Simulation summary

Calculations on SnGe7Se8 (space group Cm, #8) (+1.6% equibiaxial strain in (001)) with r²SCAN+rVV10 yield a V/N of 25 Å^3/atom.
With GFN1-xTB (tight binding), we obtain for 4H-Ge (applied [1-100]–[11-20] shear of +5.4%) (remark: without LO-TO splitting) a highest Γ-point phonon frequency of 234 1/cm. When unstrained Ge (diamond, Fd-3m) is measured, the highest zone-centre phonon is 300.7 cm⁻¹ (single crystal, 298 K, Raman scattering).
Calculations on CdSiP2 chalcopyrite with PET-MAD-S 1.6 (machine-learned potential) yield a V/N of 21 Å^3/atom.
With DFT-PBE, we obtain for a 2D form of CrCl3 (in the CrBr3 lattice) (remark: without LO-TO splitting) a highest Γ-point phonon frequency of 333 1/cm.
Calculations on CaHfNi2C2 (space group P-4m2, #115) with DFT-PBE yield a density of states within about 0.2 eV of the Fermi energy of 0.524 states/eV per atom.
Calculations on Bi2O2Te (space group I4/mmm, #139) with MACE-MPA-0 (machine-learned potential) yield a V/N of 21 Å^3/atom.
Calculations on LaTiGa4 (space group P6/mmm, #191) with DFT-PBEsol (remark: doubtful) yield a density of states within about 0.2 eV of the Fermi energy of 0.589 states/eV per atom.
Calculations on Ba2CdB6O12 (space group R-3, #148) (in the Ba2CoB6O12 lattice) with DFT-PBEsol yield a mean NN distance of 1.523 Å and an average Cd-site bond length (6 nearest neighbors) of 2.267 Å.